Simulation summary

## dangling bond of N3≡Si• type near the Si3N4 interface with both polar faces of Al0.25Ga0.75N, 1.0 Å into the amorphous Si3N4 from interface 2, the N face, (000-1), of Al0.25Ga0.75N against Si3N4, total charge 0, reaction: Si-H → bare Si + H on a nearby anion
HSE06 + transition-state theory with a kT/h prefactor results
remark: one path at one site in one model; a route with other bond changes is lower; not checked against measurements
log₁₀ of the forward reaction rate (s⁻¹) including zero-point energy at 125 °C: -22.7
log₁₀ of the forward reaction rate (s⁻¹) including zero-point energy at 400 °C: -7.9
log10 of the ZPE-corrected reverse rate constant in s⁻¹ at 125 °C: -2.6
log10 of the ZPE-corrected reverse rate constant in s⁻¹ at 400 °C: 4.0

## gaseous RhOCl(CO)
PBE0-D3(BJ)//ωB97X-D3(BJ) results
remark: the singlet is spin-contaminated, so the true gap may be twice this
ΔEST (singlet minus triplet): 25.7 kJ/mol

## SeH⁺ formation from gas-phase SeHCl (e⁻ + SeHCl → SeH⁺ + Cl + 2e⁻)
PBE0-D3(BJ)//ωB97X-D3(BJ) results
remark: not checked against measurements
thermochemical reaction threshold ΔE(0 K): 12.33 eV

## acac(ads) → CH3CCHC(CH3)O(ads) + O(ads) on CoSi(100) with mixed Co/Si termination, acac: acetylacetonate
RPBE//rev-vdW-DF2 results
remark: the barrier may be too low, as DFT didn't follow the whole path
activation barrier relative to the adsorbed reactant: 1.07 eV